First-principles data

r2SCAN+rVV10 shifted to the HSE06 gap predicts that K3AsSe3 (space group #198) has a direct absorption edge (α = 10 μm⁻¹) of 3.09 eV, a linear absorption coefficient (direct transitions, 589 nm) of 0.00 per μm and an ideal solar cell efficiency η (thickness L = 0.5 μm, direct absorption) of 4.4 %.

r2SCAN+U predicts that Zn2Fe(PO4)2 (space group #2) has a Pugh's ductility index (B/G) of 4.08, a longitudinal wave velocity of 6.34 km/s, a sound velocity v_T (shear mode) of 2.73 km/s, an average elastic wave velocity v_m of 3.08 km/s, a Debye temperature of 399 K and a κ_L,min of 1.2 W m-1 K-1.

r2SCAN+U+rVV10 predicts that RbInVBr6 (space group #163) has a first-neighbor distance r(V–Br) of 2.64 angstrom, a first-neighbor distance r(In–Br) of 2.69 angstrom and a first-neighbor distance r(Rb–Br) of 3.37 angstrom.

r²SCAN predicts that ScHf3P4 (space group #13) has a D(E_F) of 0.35 per eV per atom.